At the DD-RSH-CAM level, the H_i defect in InGa2Te3 (C2/m) shows a charge-state transition level (1-/1+) referenced to the VBM of 1.13 eV and a charge-state transition level (1-/1+) under the CBM of 0.68 eV.
At the r²SCAN with HSE06 band edges level, the Al_Sn defect in chalcopyrite ZnSnP2 shows a charge-state transition level (1-/0) referenced to the VBM of 0.04 eV and a charge-state transition level (1-/0) under the CBM of 1.63 eV.